We ran r2SCAN on HSE06 geometries on Zn on Si's site next to interstitial F in diamond cubic Si (Fd-3m) (charge +1, spin 1, about Cs symmetry, nucleus: Si with 3 Si at 2.32 to 2.34 Å and 1 Zn at 2.42 Å, 4.2 Å from the atom with the most spin, mean of 2 alike) (remark: the ground state is unsure; not fully relaxed; sensitive to the k-mesh; the isotropic part lacks core polarization) and found that its Si-29 contact hyperfine constant is -23.0 MHz and its ²⁹Si anisotropic hyperfine parameter b (with A∥ = a + 2b) is -12.6 MHz.